DFT results

We ran OFR2 on TaWS2Te2 [P3m1] (-1.2% biaxial strain in the (0001) plane) (remark: doubtful: the average over energy may be far from the value at the Fermi level itself, and can even change the other way) and found that its electronic density of states near the Fermi level (within about 0.4 eV) is 0.502 states/eV per atom.
We ran DFT (PBEsol) on orthorhombic TiNiSi [Pnma] (-1% strain applied along the [100] axis) and found that its electronic density of states near the Fermi level (within about 0.4 eV) is 0.536 states/eV per atom, its total energy per atom referenced to zero strain is 1.048 meV/atom and its tension-positive uniaxial stress is -2.414 GPa.
We ran GAM on tetragonal La4PS7 [P-4m2] and found that its electronic density of states near the Fermi level (within about 0.4 eV) is 0.198 states/eV per atom.
We ran TM on rhombohedral As10Te3 [R-3m] (at p = 1.5 GPa) and found that its electronic density of states near the Fermi level (within about 0.4 eV) is 0.193 states/eV per atom.